Simulation summary

| formula | functional | remark | adsorption energy referenced to the free atom, for the incorporated or reconstructed state [eV] |
|---|---|---|---|
| a single Al adatom on Au(111) under 3% of biaxial tension | r2SCAN+rVV10 | this method missed its lab check on metal adatoms; one such structure, met by chance | -4.193 |
| single Al adatom at an Sb-substituted A-type step of Al(111), with every second edge atom replaced by Sb | r2SCAN+rVV10 | this method missed its lab check on metal adatoms; the added element's arrangement is assumed; one such structure, met by chance | -4.118 |